Calculated properties

HSE06 run on LaY2NC2 [P-3m1], (0001) in-plane biaxial strain of +2% finished: lowest zone-center optical phonon frequency (negative if imaginary) = 97.23 1/cm
r²SCAN run on Na3TeF [Pm-3m], +1.2% [111] uniaxial strain finished: lowest zone-center optical phonon frequency (negative if imaginary) = 106.6 1/cm, mean electronic dielectric constant ε∞ = 3.697, long-wavelength refractive index n∞ averaged over polarisation directions = 1.923, Δn (ne − no) = 0.009
vdW-DF-C09 run on SrPtGa [P-6m2] finished: lowest zone-center optical phonon frequency (negative if imaginary) = 83.15 1/cm
PET-OMat-S (machine-learned potential) run on RbNaBr2 [R-3m] finished: lowest zone-center optical phonon frequency (negative if imaginary) = 61.86 1/cm
PBEsol run on PbCd4Se5 [Imm2] finished: lowest zone-center optical phonon frequency (negative if imaginary) = 16.89 1/cm, mean electronic dielectric constant ε∞ = 7.684, long-wavelength refractive index n∞ averaged over polarisation directions = 2.772
rigid-ion Morse (force field) run on Ca2GeO4 [Pbam] finished: lowest zone-center optical phonon frequency (negative if imaginary) = 89.10 1/cm
PBEsol run on Ga3AsSb2 [Imm2] finished: lowest zone-center optical phonon frequency (negative if imaginary) = 53.83 1/cm, direction-averaged lattice contribution to the thermal conductivity at room temperature = 18.63 W/(m·K), directionally averaged lattice thermal conductivity at room temperature without isotope scattering = 18.91 W/(m·K)
r²SCAN run on KB2TaO6 [R-3] finished: lowest zone-center optical phonon frequency (negative if imaginary) = 117.1 1/cm, mean electronic dielectric constant ε∞ = 3.171, long-wavelength refractive index n∞ averaged over polarisation directions = 1.781, Δn (ne − no) = -0.261
r²SCAN run on Mg3Te2S [Cc] finished: lowest zone-center optical phonon frequency (negative if imaginary) = 47.41 1/cm, mean electronic dielectric constant ε∞ = 4.699, long-wavelength refractive index n∞ averaged over polarisation directions = 2.168
PBEsol run on alpha-V2O5 [Pmmn], (100) in-plane biaxial strain of +3% finished: lowest zone-center optical phonon frequency (negative if imaginary) = 67.38 1/cm, mean electronic dielectric constant ε∞ = 5.228, long-wavelength refractive index n∞ averaged over polarisation directions = 2.286 [experiment: unstrained V2O5 (Pmmn): electronic permittivity = 4, refractive index = 2.42]
PBEsol run on Ti4MoWAl6 [C2/m], +0.8% [010] uniaxial strain finished: lowest zone-center optical phonon frequency (negative if imaginary) = 122.0 1/cm
PET-OMat-S (machine-learned potential) run on Lu2Ir3Ga [R-3m] finished: lowest zone-center optical phonon frequency (negative if imaginary) = 33.15 1/cm